Simulation summary

## bond-breaking step MoO₂* → MoO* + O* on oxygen-precovered molybdenum (110), 10.7 O nm⁻², 1.12 nm² surface supercell
harmonic transition-state theory on optB88-vdW//rev-vdW-DF2 results
remark: the same calculation in rev-vdW-DF2 missed its lab check on clean surfaces' barriers; the layer rearranges into a higher form than its reference, and a lower one may exist; the layer has a lower arrangement that the search missed; the barrier may be too high, as the path starts above the reactants' lowest state; the saddle has no imaginary mode on a rigid slab; the barrier may be too low, as DFT didn't follow the whole path
log10 k_fwd (s⁻¹) at 200 °C: 2.8
log10 k_fwd (s⁻¹) at 300 °C: 4.4
log10 k_fwd (s⁻¹) at 400 °C: 5.5

## the reaction Rh(C2H5)F5* → Rh(C2H4)F5* + H* on Rh(111)
harmonic transition-state theory on rev-vdW-DF2 results
remark: this method missed its lab check on barriers; further bonds break past the saddle
log10 k_fwd (s⁻¹) at 200 °C: 4.2
log10 k_fwd (s⁻¹) at 300 °C: 5.7
log10 k_fwd (s⁻¹) at 400 °C: 6.7
log10 of the backward rate constant in site⁻¹ s⁻¹ at 300 °C and unit coverages: 2.9

## CH₃NC(CH₃)NC* + O* -> CH₂NC(CH₃)NC* + OH* on Ru (0001)
harmonic transition-state theory on r²SCAN+rVV10//rev-vdW-DF2 results
remark: the same calculation in rev-vdW-DF2 missed its lab check on barriers
log10 of the forward rate constant in s⁻¹ at 200 °C, per site at unit coverages: -1.1
log10 of the forward rate constant in s⁻¹ at 300 °C, per site at unit coverages: 1.3
log10 of the forward rate constant in s⁻¹ at 400 °C, per site at unit coverages: 3.0
log10 of the backward rate constant in site⁻¹ s⁻¹ at 300 °C and unit coverages: 4.6

## the reaction Si2H6* → SiH3SiH2* + H* on Si-terminated tetragonal MoSi2(112) precovered with 4.0 N(CH3)2 per nm², 1.24 nm² cell
harmonic transition-state theory on optB88-vdW//rev-vdW-DF2 results
remark: the same calculation in rev-vdW-DF2 missed its lab check on clean surfaces' barriers; the barrier may be too high, as the path starts above the reactants' lowest state; the saddle is mainly another motion than the bond's breaking
log10 k_fwd (s⁻¹) at 200 °C: -0.9
log10 k_fwd (s⁻¹) at 300 °C: 1.1
log10 k_fwd (s⁻¹) at 400 °C: 2.5
log10 of the backward rate constant in site⁻¹ s⁻¹ at 300 °C and unit coverages: -1.0
log10 of the reactive uptake coefficient at 300 °C, excluding site blocking by the layer: -10.5